First-principles data

PtS2 (Pbca)
functional: r2SCAN+rVV10
average QTAIM atomic volume of Pt: 20.9 Å^3
average QTAIM atomic volume of S: 19.5 Å^3

Cs2MgTiS4 (#70)
functional: r2SCAN+rVV10
average QTAIM atomic volume of Cs: 40.0 Å^3
average QTAIM atomic volume of Mg: 6.0 Å^3
average QTAIM atomic volume of Ti: 10.1 Å^3
average QTAIM atomic volume of S: 39.1 Å^3

K3SiTe3 (C2/m)
functional: r2SCAN+rVV10
average QTAIM atomic volume of K: 23.7 Å^3
average QTAIM atomic volume of Si: 16.5 Å^3
average QTAIM atomic volume of Te: 55.8 Å^3

GePoO4 (I41/amd)
functional: r2SCAN
average QTAIM atomic volume of Ge: 8.2 Å^3
average QTAIM atomic volume of Po: 14.1 Å^3
average QTAIM atomic volume of O: 14.4 Å^3

Ti8C3ON3 (#166)
functional: r2SCAN
average QTAIM atomic volume of Ti: 9.0 Å^3
average QTAIM atomic volume of C: 12.7 Å^3
average QTAIM atomic volume of O: 9.8 Å^3
average QTAIM atomic volume of N: 11.7 Å^3

NbFe4B2 (#65)
functional: r2SCAN
average QTAIM atomic volume of Nb: 12.3 Å^3
average QTAIM atomic volume of Fe: 10.7 Å^3
average QTAIM atomic volume of B: 9.4 Å^3

CsRb2I2Br (#139)
functional: r2SCAN+rVV10
average QTAIM atomic volume of Cs: 41.3 Å^3
average QTAIM atomic volume of Rb: 30.8 Å^3
average QTAIM atomic volume of I: 63.3 Å^3
average QTAIM atomic volume of Br: 50.4 Å^3

C14H24Cu2O22 (#2)
functional: r2SCAN+rVV10
average QTAIM atomic volume of Cu: 10.4 Å^3
average QTAIM atomic volume of H: 2.3 Å^3
average QTAIM atomic volume of C: 5.6 Å^3
average QTAIM atomic volume of O: 15.7 Å^3

cubic perovskite AgMgF3 (#221)
functional: r2SCAN
average QTAIM atomic volume of Ag: 18.2 Å^3
average QTAIM atomic volume of Mg: 4.2 Å^3
average QTAIM atomic volume of F: 12.5 Å^3

Ca2RhPd3Ge4 (#115)
functional: r2SCAN
average QTAIM atomic volume of Ca: 13.6 Å^3
average QTAIM atomic volume of Rh: 20.3 Å^3
average QTAIM atomic volume of Pd: 21.2 Å^3
average QTAIM atomic volume of Ge: 18.1 Å^3

RbNaZn2Sb2 (P-3m1)
functional: r2SCAN+rVV10
average QTAIM atomic volume of Rb: 30.1 Å^3
average QTAIM atomic volume of Na: 10.0 Å^3
average QTAIM atomic volume of Zn: 21.9 Å^3
average QTAIM atomic volume of Sb: 44.2 Å^3

Ba3Ag9Ga2 (#71)
functional: r2SCAN
average QTAIM atomic volume of Ba: 26.6 Å^3
average QTAIM atomic volume of Ag: 24.0 Å^3
average QTAIM atomic volume of Ga: 20.6 Å^3

CuAgAuZn2 (Cmcm)
functional: r2SCAN
average QTAIM atomic volume of Cu: 12.3 Å^3
average QTAIM atomic volume of Ag: 16.9 Å^3
average QTAIM atomic volume of Au: 19.8 Å^3
average QTAIM atomic volume of Zn: 12.4 Å^3

La2AgIn (#123)
functional: r2SCAN
average QTAIM atomic volume of La: 25.8 Å^3
average QTAIM atomic volume of Ag: 30.6 Å^3
average QTAIM atomic volume of In: 35.2 Å^3

ScPdGe (#189)
functional: r2SCAN
average QTAIM atomic volume of Sc: 11.1 Å^3
average QTAIM atomic volume of Pd: 20.2 Å^3
average QTAIM atomic volume of Ge: 20.0 Å^3

C16H20O2P2 (#14)
functional: r2SCAN+rVV10
average QTAIM atomic volume of C: 9.9 Å^3
average QTAIM atomic volume of H: 6.7 Å^3
average QTAIM atomic volume of P: 25.2 Å^3
average QTAIM atomic volume of O: 13.5 Å^3

Ti6GaSn2 (#189)
functional: r2SCAN
average QTAIM atomic volume of Ti: 13.4 Å^3
average QTAIM atomic volume of Ga: 23.8 Å^3
average QTAIM atomic volume of Sn: 29.8 Å^3

La12MgCu5 (#71)
functional: r2SCAN
average QTAIM atomic volume of La: 31.7 Å^3
average QTAIM atomic volume of Mg: 37.4 Å^3
average QTAIM atomic volume of Cu: 26.0 Å^3

KZrVO5 (#15)
functional: r2SCAN
average QTAIM atomic volume of K: 18.5 Å^3
average QTAIM atomic volume of Zr: 10.4 Å^3
average QTAIM atomic volume of V: 7.6 Å^3
average QTAIM atomic volume of O: 16.6 Å^3

Ba2Pt2Au (Immm)
functional: r2SCAN
average QTAIM atomic volume of Ba: 25.5 Å^3
average QTAIM atomic volume of Pt: 26.4 Å^3
average QTAIM atomic volume of Au: 27.0 Å^3

La2NiRh2Si3 (#38)
functional: r2SCAN
average QTAIM atomic volume of La: 20.8 Å^3
average QTAIM atomic volume of Ni: 17.7 Å^3
average QTAIM atomic volume of Rh: 19.1 Å^3
average QTAIM atomic volume of Si: 16.8 Å^3

Y8CP3S4 (#166)
functional: r2SCAN
average QTAIM atomic volume of Y: 14.9 Å^3
average QTAIM atomic volume of C: 22.7 Å^3
average QTAIM atomic volume of P: 29.2 Å^3
average QTAIM atomic volume of S: 28.0 Å^3

FeOF (Pmc21)
functional: r2SCAN+U
average QTAIM atomic volume of Fe: 7.7 Å^3
average QTAIM atomic volume of O: 12.9 Å^3
average QTAIM atomic volume of F: 12.4 Å^3

Li4Co5SnO12 (#12)
functional: r2SCAN+U
average QTAIM atomic volume of Li: 3.0 Å^3
average QTAIM atomic volume of Co: 7.1 Å^3
average QTAIM atomic volume of Sn: 9.6 Å^3
average QTAIM atomic volume of O: 12.3 Å^3

CaCu5-type YFe5 (#191)
functional: r2SCAN
average QTAIM atomic volume of Y: 15.0 Å^3
average QTAIM atomic volume of Fe: 15.0 Å^3

Y3Sc3CuTe2 (P-62m)
functional: r2SCAN
average QTAIM atomic volume of Y: 19.7 Å^3
average QTAIM atomic volume of Sc: 17.5 Å^3
average QTAIM atomic volume of Cu: 32.5 Å^3
average QTAIM atomic volume of Te: 38.5 Å^3

ZrVAs (#11)
functional: r2SCAN
average QTAIM atomic volume of Zr: 15.1 Å^3
average QTAIM atomic volume of V: 13.2 Å^3
average QTAIM atomic volume of As: 21.9 Å^3

YScZnGa (#216)
functional: r2SCAN
average QTAIM atomic volume of Y: 16.5 Å^3
average QTAIM atomic volume of Sc: 13.1 Å^3
average QTAIM atomic volume of Zn: 24.4 Å^3
average QTAIM atomic volume of Ga: 28.3 Å^3

Ba4SbS2 (Cmcm)
functional: r2SCAN+rVV10
average QTAIM atomic volume of Ba: 32.1 Å^3
average QTAIM atomic volume of Sb: 60.2 Å^3
average QTAIM atomic volume of S: 37.9 Å^3

La2MgCoSb (#123)
functional: r2SCAN+rVV10
average QTAIM atomic volume of La: 24.3 Å^3
average QTAIM atomic volume of Mg: 8.8 Å^3
average QTAIM atomic volume of Co: 26.4 Å^3
average QTAIM atomic volume of Sb: 46.4 Å^3

Sr5Al2As6 (#55)
functional: r2SCAN+rVV10
average QTAIM atomic volume of Sr: 19.5 Å^3
average QTAIM atomic volume of Al: 9.3 Å^3
average QTAIM atomic volume of As: 39.0 Å^3

ZnTa4S8 (#216)
functional: r2SCAN
average QTAIM atomic volume of Zn: 13.2 Å^3
average QTAIM atomic volume of Ta: 12.8 Å^3
average QTAIM atomic volume of S: 23.1 Å^3